Crystal & Space group & Case & Functional & Result & measured \\
\hline
Li3As & P63/mmc & - & r2SCAN meta-GGA & density 2.49 g/cm³; energy above competing phases -115 meV/atom; cohesive energy 2.72 eV/atom & density 2.45 g/cm³ (Na3As type, X-ray density) \\
Pt8Ge & I4/mmm & (411) surface & r2SCAN meta-GGA & work function 5.41 eV & - \\
hexagonal Fe3MnNb2 & P6_3/mmc, hexagonal & - & r2SCAN meta-GGA & volume 13.8 Å³ per atom & - \\
zinc-blende ZnSe & F-43m & interstitial Ni & the study of a defect (r2SCAN, against HSE06's band edges) & defect's formation energy in mid-gap, under the growth that favours it 1.97 eV; interstitial's formation energy in mid-gap, from its element 1.97 eV & - \\